Calculated properties

With r2SCAN on HSE06 geometries, we obtain for Ru on Sn's site in rutile SnO2 in P42/mnm (charge +1, spin 3/2, about D2h symmetry, nucleus: Sn with 6 O at 2.04 to 2.12 Å, 3.2 Å from the atom with the most spin, mean of 2 alike) (remark: the isotropic part lacks core polarization) an isotropic ¹¹⁹Sn hyperfine coupling a of -160 MHz and an axial ¹¹⁹Sn hyperfine coupling b (A∥ = a + 2b) of -6.01 MHz.